Computed values

DFT (r2SCAN) gives interstitial H in SrTi2Al20 (Fd-3m) a binding energy of a single interstitial H atom of -0.32 eV, a volume change on inserting one H atom of 3.2 Å3 and a change in total magnetic moment of the cell on adding one H atom of 0.00 μB. vdW-DF-cx gives PdTe2 (P-3m1) a ρ_calc of 8.29 g/cm³, a decomposition energy (negative if stable) of -45 meV/atom and a DOS(EF) of 0.50 per eV per atom. Experimentally, it has a density of 8.3 g/cm³ (Cd(OH)2 (C6) type, single crystal, X-ray density). DFT (r2SCAN) predicts that delafossite CuTaN2 (#166) has an incompressibility of 220 GPa. r2SCAN+rVV10 predicts that BaAsS3 (#14) has a volume of 25.5 Å³ per atom. DFT (r2SCAN) predicts that the (001) surface of Y3Rh2Cu2Zn4 (Immm) (remark: on (001), nearest to Cu) has a r²SCAN co-adsorption energy of adjacent CH4 fragments of 0.09 eV. DFT (r2SCAN) predicts that InAlO3 (indium aluminum oxide) (#12) has a magnetic moment per atom of 0.00 μB per atom. r2SCAN+rVV10 predicts that a (100)-oriented ThPtGe2Si surface (#107) has an E_surf of 1.05 J m⁻². r2SCAN+rVV10 gives SnICl (#129) a magnetic moment per atom of 0.00 μB per atom. DFT-PBE gives the Sc-Zr compound ScZr3 (#221) a calculated VBM–CBM gap of 0.00 eV. HSE06 defect energies with mass action predicts that niobium-doped WS2 with a dopant concentration of 10^20.5 cm⁻³, annealed at 425 °C after growth at 1100 °C, an anion share of 0.85 and a hydrogen partial pressure of 10^−3.5 bar (remark: hydrogen from H2 or its compound with the anion, whichever gives it the lower chemical potential) has a log₁₀ of the free-hole density nh in cm⁻³ of 20.50 and a supersaturation (μ − μ_sat) of -0.133 eV. r2SCAN+rVV10 gives beta-MoB (Cmcm) a ΔHf of -0.53 eV per atom. Experiment gives MoB (phase not stated) a formation enthalpy of -88 kJ/mol. r2SCAN+rVV10 gives Be2Al3As3I4 (#113) a ΔHf of -0.60 eV per atom.